Compound; Space group; System; Theory; Remark; Work function Φ [eV]
orthorhombic CuSeS(100) surface; Pca21, no. 29; 6.0 Å film; PBE; -; 5.29
rhombohedral Li5Sn2(0001) surface; R-3m, no. 166; 19.8 Å film; r2SCAN; -; 3.60
Mo2ReS5Se; Cm; sheet, 1 layer; LDA; doubtful; 4.11
rhombohedral Zr3CN(0001) surface; R-3, no. 148; 5.3 Å film; PBEsol; -; 4.51